DFT results

With PBEsol on HSE06 geometries, we obtain for the (Zr_La–Al_La) defect complex in hexagonal lanthana (charge state 0, total spin 1/2, point group approx. Cs) (remark: this charge is never the stable one) a total aluminum spin population of 0.01 electrons, a total lanthanum spin population of 0.24 electrons, a total oxygen spin population of 0.36 electrons and a total zirconium spin population of 0.39 electrons.
Calculations on Li on Al's site next to S on N's site in wurtzite AlN (space group P63mc) (charge +1, spin 1, about Cs symmetry) with HSE06 yield a total aluminum spin population of 0.03 electrons, a total lithium spin population of 0.06 electrons, a total nitrogen spin population of 1.80 electrons and a total sulfur spin population of 0.11 electrons.
With PBEsol on HSE06 geometries, we obtain for Al on B's site next to B on N's site in h-BN (space group P63/mmc) (at the measured lattice, charge +1, spin 1/2, about Cs symmetry) a total aluminum spin population of 0.12 electrons, a total boron spin population of 0.56 electrons and a total nitrogen spin population of 0.33 electrons.
Calculations on Al on Hf's site next to Al on Zr's site in HfZrO4 (space group Pc) (polar orthorhombic phase, Hf and Zr in alternate (001) planes, charge -1, spin 1/2, about C1 symmetry) with PBEsol on HSE06 geometries (remark: this charge is never the stable one) yield a total aluminum spin population of -0.01 electrons, a total hafnium spin population of -0.01 electrons, a total oxygen spin population of 1.02 electrons and a total zirconium spin population of -0.01 electrons.
Calculations on S_O in sapphire (aluminum oxide) (defect charge +1, electron spin 1/2, point symmetry ~C2) with r2SCAN on HSE06 geometries (remark: this charge is never the stable one) yield a total aluminum spin population of 0.03 electrons, a total oxygen spin population of 0.37 electrons and a total sulfur spin population of 0.60 electrons.
With r2SCAN on HSE06 geometries, we obtain for the (B_C–Al_Si) defect complex in 4H-silicon carbide (4H host, Si-sublattice h site and C-sublattice k site, +1 charge state, spin-1/2, near-Cs symmetry) (remark: this charge is never the stable one; probably depends on the cell's size; a mean over unlike nuclei or directions) a total aluminum spin population of 0.00 electrons, a total boron spin population of 0.13 electrons, a total carbon spin population of 0.79 electrons and a total silicon spin population of 0.08 electrons.
With r2SCAN on HSE06 geometries, we obtain for Al on Ge's site next to F on O's site in alpha-quartz GeO2 (space group P3121) (charge -1, spin 1/2, about C1 symmetry) (remark: this charge is never the stable one) a total aluminum spin population of 0.00 electrons, a total fluorine spin population of 0.12 electrons, a total germanium spin population of 0.49 electrons and a total oxygen spin population of 0.39 electrons.
With HSE06, we obtain for the (S_C–Al_C) defect complex in diamond (carbon) (charge state 0, total spin 1/2, point group approx. Cs) a total aluminum spin population of 0.00 electrons, a total carbon spin population of 0.68 electrons and a total sulfur spin population of 0.32 electrons.
With DD-PBE0 on HSE06 geometries, we obtain for the (Ca_Ga–Al_Ga) defect complex in wurtzite gallium nitride (space group P6₃mc) (defect charge 0, electron spin 1/2, point symmetry ~C1) a total aluminum spin population of 0.00 electrons, a total calcium spin population of 0.04 electrons, a total gallium spin population of -0.02 electrons and a total nitrogen spin population of 0.98 electrons.
With DD-PBE0 on HSE06 geometries, we obtain for the (Kᵢ–Al_Si) defect complex in α-quartz silica (defect charge +1, electron spin 1/2, point symmetry ~C1) (remark: HSE06, which gave the structure, may spread the hole too far) a total aluminum spin population of -0.01 electrons, a total potassium spin population of 0.00 electrons, a total oxygen spin population of 1.02 electrons and a total silicon spin population of -0.01 electrons.
Calculations on Al on Si's site next to Al on Si's site in beta-Si3N4 (space group P63/m) (charge -1, spin 1/2, about Cs symmetry) with PBEsol on HSE06 geometries yield a total aluminum spin population of 0.00 electrons, a total nitrogen spin population of 0.98 electrons and a total silicon spin population of 0.01 electrons.
With HSE06, we obtain for the (N_O–Al_Y) defect complex in cubic yttria (space group Ia-3) (q = 0, S = 1/2, 6-fold coordinated Y site with a mean O–Y distance of 2.28 Å, approximate C1 symmetry) a total aluminum spin population of -0.01 electrons, a total nitrogen spin population of 0.87 electrons, a total oxygen spin population of 0.11 electrons and a total yttrium spin population of 0.02 electrons.